First-principles data

| compound | symmetry | case | method | remark | Fermi contact term for ³⁵Cl [MHz] | A_aniso(³⁵Cl) (A∥ = A_iso + 2A_aniso) [MHz] |
|---|---|---|---|---|---|---|
| 4H-SiC | #186 | N(i)–Cl(C) pair, 4H polytype, charge -1, spin 1/2, on the hexagonal site of C, about Cs symmetry, nucleus: Cl with 3 Si at 1.94 to 2.41 Å and 1 N at 2.16 Å, part of the defect, 1.94 Å from the atom with the most spin | r2SCAN on HSE06 geometries | the isotropic part lacks core polarization; in a test radical the isotropic part was over 25% off the all-electron value | 22.1 | 2.83 |
| monoclinic ZrO2 | #14 | O(i)–Cl(O) pair, charge -2, spin 1/2, on the O site with 3 Zr at a mean 2.09 Å, about C1 symmetry, nucleus: Cl with 4 Zr at 2.46 to 2.79 Å and 6 O at 2.52 to 2.81 Å, part of the defect, 2.48 Å from the atom with the most spin | PBEsol on HSE06 geometries | the isotropic part lacks core polarization; in a test radical the isotropic part was over 25% off the all-electron value | -2.22 | -0.33 |